DFT results

With r2SCAN, we obtain for PdCo3Ti4 (R-3m) (remark: doubtful) a C44 of 60.91 GPa, a νH of 0.321, an isotropic aggregate VP of 5.861 km s⁻¹, a S-wave velocity of the polycrystalline material of 3.011 km s⁻¹ and a ΘD (elastic) of 416.0 K.
With PET-MAD-S 1.6 (machine-learned potential), we obtain for SrRu2SiP (I4mm) a C44 of 59.14 GPa, a νH of 0.166, an isotropic aggregate VP of 4.872 km s⁻¹, a S-wave velocity of the polycrystalline material of 3.085 km s⁻¹ and a ΘD (elastic) of 382.9 K.
With PET-MAD-S 1.6 (machine-learned potential), we obtain for SnAg2BeS4 (I-4) a C44 of 23.86 GPa, a νH of 0.353, an isotropic aggregate VP of 4.343 km s⁻¹, a S-wave velocity of the polycrystalline material of 2.067 km s⁻¹ and a ΘD (elastic) of 249.9 K.
With PET-OMat-S (machine-learned potential), we obtain for Ga5Co4Rh (P4/mmm) a C44 of 89.61 GPa, a νH of 0.344, an isotropic aggregate VP of 5.209 km s⁻¹, a S-wave velocity of the polycrystalline material of 2.541 km s⁻¹ and a ΘD (elastic) of 367.2 K.
Calculations on Co2WTi3 (P4/mmm) with EAM (force field) yield a C44 of 93.97 GPa, a νH of 0.339, an isotropic aggregate VP of 5.268 km s⁻¹, a S-wave velocity of the polycrystalline material of 2.600 km s⁻¹ and a ΘD (elastic) of 351.0 K.
With PET-OMat-S (machine-learned potential), we obtain for Zr3HfCN3 (P4mm) a C44 of 123.3 GPa, a νH of 0.240, an isotropic aggregate VP of 7.077 km s⁻¹, a S-wave velocity of the polycrystalline material of 4.137 km s⁻¹ and a ΘD (elastic) of 592.4 K.
Calculations on Cu2HfSc3 (P4/mmm) with PET-OMat-S (machine-learned potential) yield a C44 of 52.58 GPa, a νH of 0.299, an isotropic aggregate VP of 4.571 km s⁻¹, a S-wave velocity of the polycrystalline material of 2.446 km s⁻¹ and a ΘD (elastic) of 304.1 K.
Calculations on In2Rh4LaCa (P-6m2) with PET-OMAD-S (machine-learned potential) yield a C44 of 23.03 GPa, a νH of 0.354, an isotropic aggregate VP of 3.605 km s⁻¹, a S-wave velocity of the polycrystalline material of 1.714 km s⁻¹ and a ΘD (elastic) of 212.6 K.
Calculations on MgScNiCu (F-43m) with PBEsol yield a C44 of 53.41 GPa, a νH of 0.316, an isotropic aggregate VP of 5.392 km s⁻¹, a S-wave velocity of the polycrystalline material of 2.796 km s⁻¹ and a ΘD (elastic) of 377.4 K.
Calculations on CaCo4In6 (I-42m) with SevenNet-0 (machine-learned potential) yield a C44 of 23.94 GPa, a νH of 0.383, an isotropic aggregate VP of 3.325 km s⁻¹, a S-wave velocity of the polycrystalline material of 1.446 km s⁻¹ and a ΘD (elastic) of 180.0 K.
Calculations on In5AgNi2Pd2 (P3m1) with MACE-MPA-0 (machine-learned potential) yield a C44 of 32.95 GPa, a νH of 0.324, an isotropic aggregate VP of 3.841 km s⁻¹, a S-wave velocity of the polycrystalline material of 1.960 km s⁻¹ and a ΘD (elastic) of 244.0 K.
With LDA, we obtain for InCs3Br4 (I4/mmm) a C44 of 4.11 GPa, a highest Γ-point phonon frequency of the simulation cell of 113.3 cm⁻¹, a νH of 0.328, an isotropic aggregate VP of 2.843 km s⁻¹, a S-wave velocity of the polycrystalline material of 1.438 km s⁻¹ and a ΘD (elastic) of 140.9 K.